Computed values

unpassivated (0001) face of hexagonal La2O3, ordered monolayer of the thiol C8H18S (R-SH → RS* + H*, R = octyl, H* on a surface anion), Γ = 4.99 molecules nm⁻², 2/cell by rev-vdW-DF2 (remark: this kind of calculation missed its lab check; includes a rearrangement of the surface) -> monolayer height, measured from the uncoated surface's highest atom to the molecules' highest atom with H omitted 11.5 angstrom
GaP (gallium phosphide), N–vacancy defect pair (N_P–V_Ga), charge -3, atom: P with 3 Ga at 2.31 to 2.32 Å, 2.1 Å from the defect by r²SCAN -> QTAIM atomic charge of P in the ground state -0.68 e, P Bader charge variation ΔQ with respect to the perfect lattice 0.12 e
gaseous SnH3(NEt2), name: (diethylamido)trihydridotin by binary-encounter-Bethe (BEB) theory on G0W0 levels//ωB97X-D3(BJ) (remark: not checked against measurements) -> peak position of the electron-impact ionization cross section 68 eV
the reaction Al(CH3)* → Al* + CH3* on Al/Rh-terminated RhAl(110) precovered with 5.9 P per nm², 1.01 nm² cell by r²SCAN+rVV10//rev-vdW-DF2 (remark: the same calculation in rev-vdW-DF2 missed its lab check on clean surfaces' barriers; the surface itself rearranges; the barrier may be too low, as DFT didn't follow the whole path) -> transition-state energy relative to the adsorbed reactant 1.69 eV, activation energy of the reverse reaction from the separately adsorbed products 1.59 eV, transition-state energy relative to that on the clean surface, both referenced to the gas phase 0.00 eV
SiCl4* scission to SiCl3* + Cl* over Ni-terminated δ-phase Ni2Si (100) (lattice axes b < a < c) carrying 3.8 preadsorbed SiCl per nm², slab cell with a surface area of 1.05 nm² by harmonic transition-state theory on optB88-vdW//rev-vdW-DF2 (remark: the same calculation in rev-vdW-DF2 missed its lab check on clean surfaces' barriers; any barrier to entering the layer is left out; the saddle is mainly another motion than the bond's breaking) -> log₁₀ of the reaction probability per gas-surface collision at 300 °C, without blocking by the layer -0.2
Si (silicon), pair made of Au at a substitutional site and vanadium in an interstitial position, charge 0, spin 1, about C3v symmetry, nucleus: Si with 4 Si at 2.33 to 2.36 Å, 4.79 Å from the atom with the most spin, mean of 3 alike by HSE06 (remark: the isotropic part lacks core polarization) -> smallest-magnitude principal value of the ²⁹Si hyperfine tensor -13.7 MHz, intermediate-magnitude principal value of the ²⁹Si hyperfine tensor -14.3 MHz, largest-magnitude principal value of the ²⁹Si hyperfine tensor -15.3 MHz
Al3Zr (zirconium trialuminide) (space group I4/mmm), H–vacancy defect pair (H_i–V_Zr), D0_23 structure by r²SCAN + defect scattering theory (remark: not checked against measurements) -> average residual resistivity per at.% over crystal directions, dilute limit 39.5 μΩ cm per at.%, Δρ0,a/c in the dilute limit 31.0 μΩ cm per at.%, c-axis residual resistivity per atomic percent in the dilute limit 56.5 μΩ cm per at.%
α-alumina, Ca–Y defect pair (Ca_Al–Y_Al), charge 0, spin 1/2, about C1 symmetry, nucleus: Al with 6 O at 1.85 to 1.98 Å, 1.87 Å from the atom with the most spin by HSE06 (remark: the isotropic part lacks core polarization) -> smallest-magnitude principal component of A(²⁷Al) -14.4 MHz, principal ²⁷Al hyperfine coupling of second-largest magnitude -16.5 MHz, largest-magnitude principal value of the ²⁷Al hyperfine tensor -17.2 MHz